Calculated properties

With PBEsol, we obtain for Sr3Au2Pb4 (space group C2/m) a density of states within about 0.4 eV of the Fermi level of 0.411 states/eV per atom, a shear modulus (Hill average) of 18.15 GPa, a Young's modulus (Hill average) of 47.55 GPa, a highest zone-centre vibration of the computed cell of 126.7 cm⁻¹, a Poisson's ratio (Hill average) of 0.310 and a longitudinal speed of sound in a polycrystal of 2.667 km/s.

Calculations on the monoclinic Ni$_{4}$Pd$_{3}$Co$_{2}$ (001) surface (space group C2/m) (t$_{film}$ = 11.0 Å) with SevenNet-0 (machine-learned potential) yield a surface energy of 1.6 J/m².

Calculations on neutral antisite S on the W sublattice in trigonal WTaS$_{2}$Se$_{2}$ (space group P3m1) (relative to the pure elements, supercell of 24 atoms) with MS-B86bl (remark: doubtful: it includes the strain energy of another functional's geometry) yield a formation energy of 5.9 eV.

Calculations on a neutral S vacancy (next to 4 Zn) in monoclinic Zn$_{4}$CdS$_{2}$Te$_{3}$ (space group Cm) (relative to the pure elements, supercell of 30 atoms) with r²SCAN yield a formation energy of 3.2 eV.

Calculations on C on the O site (5-fold site) in orthorhombic SnCa$_{2}$O$_{4}$ (space group Pbam) (substituted fraction x = 1/32) with HSE06 (remark: doubtful: it includes the strain energy of another functional's geometry) yield a substitution energy of 8.8 eV.

Calculations on a neutral Li interstitial in monoclinic Al$_{5}$Ga$_{3}$N$_{7}$As (space group Cm) (relative to the pure elements, supercell of 32 atoms) with HSE06 (remark: doubtful: it includes the strain energy of another functional's geometry) yield a formation energy of 1.9 eV.

With r²SCAN, we obtain for the orthorhombic Ga$_{5}$PAs$_{4}$ (100) surface (space group Imm2) (t$_{film}$ = 4.0 Å) an electron affinity of 3.6 eV.

Calculations on a neutral Se-on-Mo antisite in WMoSe4 (space group R3m) (24-atom cell) with HSE06 (remark: doubtful) yield a net spin moment of the cell of 0.500 μB and a largest spin moment on one atom of 0.321 μB.